DFT results

## lithium borocarbide in No. 194
revTPSS results
remark: doubtful: it includes the strain energy of another functional's geometry
heat of formation: -0.43 eV/atom

## MgScGa in No. 62
PET-OMat-S (machine-learned potential) results
heat of formation: -0.40 eV/atom

## Sn3Ge4 in P1, Mn substituting for Sn (site 2 of 6), 1 in 12
r2SCAN results
cell length a: 4.172 Å
b: 9.767 Å
lattice parameter c: 10.42 Å
mean distance between the dopant and its 4 nearest neighbours: 2.607 Å
ΔV/V (per-atom volumes): -1.811 %

## MoAl5 in No. 167, zinc incorporated on the molybdenum sublattice, 1/8 substitution
r2SCAN+SOC results
substitution energy: 2.98 eV